Computed values

| compound | symmetry | functional | remark | result |
|---|---|---|---|---|
| GeMoSi | P4/nmm | r²SCAN | - | intrinsic resistivity at 300 K 20 μΩ·cm |
| (111) η-Ni$_{2}$OTi$_{4}$ surface | - | r²SCAN | - | surface energy per unit area 2.3 J/m2 |
| (-111) CaO$_{4}$Ru surface | P-1 | r²SCAN | - | surface energy per unit area 0.6 J/m2 |
| (10-2) Ba$_{2}$O$_{5}$U surface | C2/c | r²SCAN | - | surface energy per unit area 0.8 J/m2 |
| Al$_{4}$O$_{9}$V$_{2}$ | P-3c1 | harmonic phonons in HSE06 (with PBEsol+U's Born charges) | - | mean phonon wavenumber at the HSE06 level 453 1/cm; ZPE (HSE06) 84.3 meV/atom; minimum phonon frequency over cell-doubling q-points from HSE06 (negative values denote imaginary frequencies) 59 1/cm; phonon ω$_{max}$ (HSE06) 831 1/cm; HSE06-calculated single-axis √⟨u²⟩ of V at T = 0 K 0.0358 Å; HSE06-calculated mean force constant of the vanadium sublattice 364 N/m |
| BaO$_{2}$Tl$_{2}$ | R-3m | r2SCAN+rVV10 | - | magnetization M 0.0 μB/atom |
| BiO$_{2}$ | C2/c | r2SCANh | - | high-frequency dielectric constant ε$_{∞}$ 5.72; frequency of the lowest-lying optic mode at the zone centre 58 1/cm; max. Gamma-point phonon frequency (incl. LO/TO splitting) 683 1/cm |
| GeSc$_{3}$Se$_{2}$ | Immm | r²SCAN | - | r2SCAN resistivity of a square wire of width 8 nm at 300 K, including any spin-orbit correction 30.0 μΩ·cm; τ$_{Drude}$ (300 K, r2SCAN, SOC-corrected where applicable) 16.0 fs; Ziman resistivity ρ$_{e}$-ph at T = 77 K (r²SCAN plus SOC correction, if any) 2.28 μΩ·cm; ħω_p (r2SCAN, incl. any SOC correction) 3.95 eV; phonon-limited TCR at 300 K (r2SCAN, including any SOC correction) 0.379 % per K; ratio of the largest to the smallest principal resistivity 1.22 |
| (110) NbSe$_{4}$Tl$_{3}$ surface | I-43m | r2SCAN+rVV10 | may be polar | surface energy per unit area 0.6 J/m2 |
| H$_{2}$Rh$_{7}$Sn$_{3}$ | Cmmm | r²SCAN | - | V/N 13 Å³/atom |
| GeNiPt$_{2}$ | Fmmm | r²SCAN | - | formation energy -0.3 eV atom⁻¹ |
| (210) CuIrLa surface | Pnma | r²SCAN | - | electron work function 3.3 eV |